Computed values

Calculations on the etch reaction PbF2(s) + H(Me2amd)(g) → PbF(Me2amd)(g) + HF(g) (Me2amd = N,N'-dimethylacetamidinate) of bulk PbF2 in Fm-3m with HSE06-D3(BJ)//r2SCAN+rVV10 (remark: only r2SCAN+rVV10 has a lab check's verdict) yield an overall reaction energy per atom removed of 2.48 eV. Calculations on the aqueous cleavage of the Si-O bond of Si(OH)3-OB(OH)3⁻ (a cluster model of borosilicate glass) by water (helped by NH3) (3 further explicit waters, etchant at 1 mol/L, associative path) with LC-ωPBE-D3(BJ)/SMD//B3LYP-D4 (remark: this method missed its lab check) yield a Gibbs energy of the reactant complex relative to the separated reactants (25 °C) of 28.9 kJ/mol, a Gibbs energy of the first transition state relative to the separated reactants (Si-O forms and H transfer, 25 °C) of 64.6 kJ/mol, a Gibbs energy of the first intermediate relative to the separated reactants (adduct, 25 °C) of 61.6 kJ/mol, a Gibbs energy of the second intermediate relative to the separated reactants (adduct, 25 °C) of 47.1 kJ/mol, a Gibbs energy of the third transition state relative to the separated reactants (Si-O breaks, 25 °C) of 55.7 kJ/mol and a Gibbs energy of the product complex relative to the separated reactants (25 °C) of 19.2 kJ/mol.